{"formula": "MgRu2Y3", "sg": "P4/mmm", "xc": "r2SCAN meta-GGA", "density [g/cm³]": 6.04, "energy above competing phases [meV/atom]": -4, "cohesive energy [eV/atom]": 4.75, "states at Fermi level [per eV per atom]": 0.59}
{"formula": "lead tin fluoride", "sg": "R-3m", "xc": "r2SCAN meta-GGA", "energy of formation [eV per atom]": -2.41}